First-principles data

crystal; symmetry; system; theory; result
WSiC2; R3m; ε_[1-100] = +1.6%, uniaxial; PET-MAD-S 1.6 (machine-learned potential); average volume per atom 11.5 Å^3/atom
RhTeBr; P3m1; -; hybrid DFT (HSE06); theoretical bandgap 1.43 eV
Zr3Ta4C7; R3m; (0001) biaxial strain, ε = -4.5%; DFT (r2SCAN); "density of electronic states g(E) within roughly 0.4 eV on either side of the Fermi level 0.247 states/eV per atom; strain energy 99.19 meV/atom; mean in-plane normal stress in the tension-positive convention -31.37 GPa"
PdAuCu2In8; I4/mmm; -; MS-PBEl; density of electronic states g(E) within roughly 0.4 eV on either side of the Fermi level 0.356 states/eV per atom
ScGaO3; P63/mmc; on the lattice of ScInO3; GW (G0W0 from PBEsol); theoretical smallest valence-to-conduction band gap at the same k-point 2.610 eV
Sn4C2TeSe; P-6m2; at 3 GPa; DFT (r2SCAN); theoretical bandgap 0.00 eV
In5Zn; Pmma; -; DFT (r2SCAN); "crystallographic density D_x 7.157 g/cm³; average nearest-neighbor distance ⟨d_NN⟩ 2.986 Å; unit-cell parameter a 9.139 Å; unit-cell parameter b 3.625 Å; lattice constant c 8.956 Å; average distance from the In site to the atoms in its nearest-neighbour shell 3.326 Å"
Mo2SSe3; P3m1; +3% biaxial strain in the (0001) plane, other dimensions held; GLLB-SC; theoretical smallest valence-to-conduction band gap at the same k-point 0.949 eV